DFT results

r²SCAN-L run on FePt₃Pd₈ in P2/m, No. 10 finished: density of states within about 0.4 eV of the Fermi level = 1.227 states/eV per atom, spin polarisation near the Fermi level = -15.39 %, largest spin moment on one atom = 3.323 μB
GGA-PBEsol run on SrCoGaO₆ in P-31c, No. 163 (remark: doubtful: two programs disagree under PBEsol) finished: density of states within about 0.4 eV of the Fermi level = 0.591 states/eV per atom, spin polarisation near the Fermi level = -86.15 %
WC run on PbSi₃ in P3m1, No. 156 finished: density of states within about 0.4 eV of the Fermi level = 0.201 states/eV per atom
GGA-PBEsol run on In2AlP3 in Cmcm finished: density of states within about 0.4 eV of the Fermi level = 0.434 states/eV per atom
rMS-RPBEl run on CaMgAg₃AuIn₂ in Cm, No. 8 finished: density of states within about 0.4 eV of the Fermi level = 0.310 states/eV per atom
r²SCAN+SOC run on Pt₆CuSb in P4/mmm, No. 123, P4/mmm-type order, 33% pairs of dissimilar atoms finished: density of states within about 0.4 eV of the Fermi level = 0.714 states/eV per atom, energy relative to the Fm-3m order = -3.748 meV/atom
SG4 run on Pt3AuPd2Cu6 in I4mm, +3% biaxial strain in the (100) plane (remark: doubtful: the average over energy may be far from the value at the Fermi level itself, and can even change the other way) finished: density of states within about 0.4 eV of the Fermi level = 0.841 states/eV per atom
GGA-PBEsol run on Cu₃AgPb₂Te₆ in P1, No. 1 finished: density of states within about 0.4 eV of the Fermi level = 0.522 states/eV per atom
r²SCAN run on WFeIr₆ in P4/mmm, No. 123 finished: density of states within about 0.4 eV of the Fermi level = 0.602 states/eV per atom, shear modulus (Hill average) = 206.5 GPa, Young's modulus (Hill average) = 515.4 GPa, largest spin moment on one atom = 3.421 μB, Poisson's ratio (Hill average) = 0.248, longitudinal speed of sound in a polycrystal = 5.494 km/s
rVV10 run on Nb₄WSe₁₀ in R3m, No. 160, biaxially strained by -3% in the (0001) plane finished: density of states within about 0.4 eV of the Fermi level = 0.625 states/eV per atom, energy relative to the unstrained cell = 23.57 meV/atom, mean in-plane stress, positive in tension = -5.877 GPa
AM05 run on ZrNbC in P-3m1, at 10 GPa finished: density of states within about 0.4 eV of the Fermi level = 0.714 states/eV per atom
r²SCAN+D3(BJ) run on silver aluminium diselenide in Amm2, No. 38 finished: density of states within about 0.4 eV of the Fermi level = 0.133 states/eV per atom
MVS run on Hf4MoS8Te2 in P3m1 finished: density of states within about 0.4 eV of the Fermi level = 0.325 states/eV per atom
GGA-PBEsol run on LiTaO₂ in P-6m2, No. 187 finished: density of states within about 0.4 eV of the Fermi level = 0.464 states/eV per atom, energy relative to the P63/mmc order = 618.7 meV/atom
GGA-PBEsol run on copper germanium selenide in Fdd2, No. 43, under 2 GPa pressure finished: density of states within about 0.4 eV of the Fermi level = 0.158 states/eV per atom
r²SCAN run on Hf₄FeZn₃ in P4/mmm, No. 123, ferromagnetic finished: density of states within about 0.4 eV of the Fermi level = 0.475 states/eV per atom, spin polarisation near the Fermi level = 11.50 %, largest spin moment on one atom = 1.596 μB